DFT results

reaction SiHBr$_{3}$* → SiHBr$_{2}$* + Br* on Si-terminated ZrSi$_{2}$(021) (axes c < a < b) | rev-vdW-DF2 (remark: the saddle is mainly another motion than the bond's breaking) | Si-Br separation at the saddle point for the dissociating bond 2.29 angstrom | magnitude of the imaginary frequency at the transition state in the rigid-slab approximation 61 cm⁻¹ | Bader charge on the adsorbate in the transition state (net) -0.19 e | zero-point energy contribution to the forward activation barrier -0.02 eV
α-cristobalite SiO$_{2}$(101) surface with 4.9 single silanol groups/nm², reaction O-H* + Si3H8 → O-SiH2(SiH3)* + SiH4 (first ligand exchange), 1.63 nm² cell | transition-state theory on r²SCAN+rVV10 (remark: this method missed its lab check on barriers) | log10 of the reaction rate per free site (s⁻¹) from the gas phase at 1 Torr and 100 °C -17.5 | log10 of the reaction rate per free site (s⁻¹) from the gas phase at 1 Torr and 200 °C -13.8 | log10 of the reaction rate per free site (s⁻¹) from the gas phase at 1 Torr and 300 °C -11.3 | log10 of the reaction rate per free site (s⁻¹) from the gas phase at 1 Torr and 400 °C -9.5 | log10 of the rate constant (s⁻¹) for reaction from the adsorbed state at 100 °C -12.0 | log10 of the rate constant (s⁻¹) for reaction from the adsorbed state at 200 °C -7.0
β-Si3N4(0001) with 6.0 NH2 and 6.0 NH per nm², gain peak (mostly the N-H stretch of hydrogen-bonded NH2 bonded to Hf and Si) in the infrared difference spectrum (after less before, reacting groups only, field normal to the surface, 20 cm-1 line width) of the step N-H* + HfI4 → N-HfI3* + HI, 1.5 nm² cell | r²SCAN+rVV10 (remark: not checked against measurements; the product may have lower forms) | increase in infrared intensity per cell (equivalent single line of the same height) 17 km/mol
a 6-layer stack of WS2 in AbA CaC AbA CaC AbA BcB stacking, sites lettered from the bottom, anions in capitals | HSE06 on r²SCAN+rVV10 geometries (remark: not checked against measurements) | VBM weight on layer 6 from the bottom 6 % | vacuum-aligned CBM at K (top-side vacuum reference) -3.900 eV | fraction of the CBM probability density in layer 1 from the bottom 0.00 % | fraction of the CBM probability density in layer 2 from the bottom 50 % | fraction of the CBM probability density in layer 3 from the bottom 0.00 % | fraction of the CBM probability density in layer 4 from the bottom 50 %
amorphous In-Ga-Zn oxide (In:Ga:Zn = 1:3:2), Ga atom (bonded to 4 O at 1.83 to 1.86 Å), defect-free, quenched sample 6 | LAK on r²SCAN geometries (remark: such values missed their lab check; a learned potential made the glass) | quadrupole interaction constant C_Q of the ⁷¹Ga nucleus 6.8 MHz
Ru(0001), with a quarter layer of O in hcp hollows (2×2), band of the antisymmetric C-H stretch of CH3 bonded to Si (6 modes per cell) at the reacting site after the step SiMe3(NMe2) → SiMe3* + NMe2*, 1.0 nm² cell | r²SCAN+rVV10 (remark: such values missed their lab check in r2SCAN+rVV10; the product may have lower forms) | intensity-weighted average harmonic wavenumber 3090 cm⁻¹ | Morse-estimated fundamental ν$_{01}$ 2962 cm⁻¹ | vibrational wavenumber in the harmonic approximation with hydrogen exchanged for deuterium 2285 cm⁻¹
interstitial O in amorphous In2O3, at a site where it rests at charge 0 as a peroxide ion, with O bonded to In at 2.17 Å, In at 2.46 Å, In at 2.46 Å, and O bonded to In at 2.12 Å, In at 2.22 Å | HSE06 (relaxed in HSE06) (remark: a learned potential made the glass; not checked against measurements, and a related check on crystals missed; one site in one model; may include the glass's own relaxation; includes a lasting rearrangement of the glass) | (0/-) acceptor level below the conduction band 0.46 eV | (0/2-) transition level above the valence band 1.34 eV | acceptor ionization energy (0/-) 1.61 eV
reaction HfCl$_{4}$* + SiCl$_{3}$* → HfCl$_{3}$* + SiCl$_{4}$* on Si-terminated HfSi(210) (axes b < c < a) | RPBE//rev-vdW-DF2 (remark: this method puts whole depositions too far uphill) | reaction energy with each species adsorbed separately 1.63 eV
m-hafnium dioxide, Cu interstitial next to an Al-on-Hf substitution, in its lowest form at each charge | hybrid DFT (HSE06) (remark: the supercell may bias an open shell's anisotropy; not checked against measurements) | ε(+2/+1) − E$_{VBM}$ at ΔV/V = -1.5% (hydrostatic) 0.901 eV | ε(+2/+1) − E$_{VBM}$ at ΔV/V = +1.5% (hydrostatic) 0.937 eV | Fermi level above E$_{V}$ at which the stable charge state changes between +2 and +1, with -2% biaxial strain in the (001) plane 0.911 eV | Fermi level above E$_{V}$ at which the stable charge state changes between +2 and +1, with +2% biaxial strain in the (001) plane 0.943 eV | ε(+2/+1) − E$_{VBM}$ under [100] uniaxial stress at -1% strain 0.901 eV | ε(+2/+1) − E$_{VBM}$ under [100] uniaxial stress at +1% strain 0.920 eV
the aqueous conversion of [VF5(H2O)]⁻ (octahedral, doublet) to [VF5]⁻ (trigonal bipyramidal, doublet), balanced by liquid water | r²SCAN-D4/SMD//B3LYP-D4 with no outer waters (remark: not checked against measurements) | ΔG⦵ at 25 °C 15.9 kJ mol⁻¹
amorphous Ga-Zn oxide (Ga:Zn = 1:2), Zn atom (bonded to 4 O; 3.63 Å from the defect) at an O vacancy (charge +2; the missing O was bonded to 1 Ga and 2 Zn; nearest metals Zn at 2.3 Å, Zn at 2.6 Å, Ga at 2.9 Å, Zn at 3.1 Å and Zn at 3.1 Å) | DFT (r2SCAN) (remark: such values missed their lab check; a learned potential made the glass; the sign means little, as η is near 1) | ⁶⁷Zn quadrupolar coupling constant C_Q -27.3 MHz | electric field gradient asymmetry parameter 0.93
cubic SiC (3C, F-43m) doped with 7.6×10²⁰ cm⁻³ Mg (1.56% of the C sites), periodic array of neutral dopants, at the undoped r2SCAN lattice, site symmetry 3m, no spin-orbit coupling | HSE06 on r²SCAN geometries (remark: not checked against measurements; another form is close in energy, and other methods may prefer it) | shift of the lowest split CBM level upon doping -0.008 eV | spectral weight carried by the lowest level arising from the conduction-band-edge splitting 61 % | change in energy on doping of the second-lowest level arising from the conduction band edge splitting 0.033 eV | unfolding weight of the second CBM sublevel in order of increasing energy 32 %
V_Ge near the SiO$_{2}$/Si$_{0.75}$Ge$_{0.25}$(110) interface with Si$_{0.75}$Ge$_{0.25}$ coherently strained to Si, 8.7 Å into the Si0.75Ge0.25 from interface 1, at a site bonded to 2 Ge + 2 Si | hybrid DFT (HSE06) (remark: one site in one model) | total spin magnetization in charge state 0 0.00 μ_B | minimum Si-Ge distance across the vacancy (q = 0) 2.93 angstrom
amorphous In-Ga-Zn-O (In:Ga:Zn = 2:3:1), Ga atom (bonded to 5 O; 2.82 Å from the defect) at interstitial H (charge +1; as a hydroxyl; nearest metals Ga at 2.4 Å, Ga at 2.6 Å, In at 2.7 Å, Ga at 2.8 Å and Ga at 3.0 Å) | DFT (r2SCAN) (remark: not checked against measurements; a learned potential made the glass; without the cell's charged background, about 0.2 eV higher per unit of positive charge; with the core hole its sign may differ) | ΔE$_{B}$(Ga 1s, initial state) with respect to the pristine-film Ga average 0.37 eV | initial-state chemical shift of the Ga 1s XPS binding energy from the same atom's defect-free value 0.02 eV
amorphous Ga2O3, O atom (bonded to 3 Ga at 1.86 to 1.95 Å) (the lower in coupling of 2 such), defect-free, quenched sample 6 | LAK on r²SCAN geometries (remark: such values missed their lab check; a learned potential made the glass) | ¹⁷O quadrupole coupling constant (C_Q) 5.69 MHz
Al(C$_{2}$H$_{5}$)$_{3}$* → Al(C$_{2}$H$_{5}$)$_{2}$* + C$_{2}$H$_{5}$* step on a mixed Al/Ir-terminated IrAl(110) slab carrying 3.9 co-adsorbed C$_{2}$H$_{5}$ per nm² beforehand, 1.02 nm² cell | harmonic transition-state theory on optB88-vdW//rev-vdW-DF2 (remark: the same calculation in rev-vdW-DF2 missed its lab check on clean surfaces' barriers; may be too fast, as any rise to the separated fragments isn't counted) | log₁₀ of the reaction probability per gas-surface collision at 300 °C, without blocking by the layer -0.2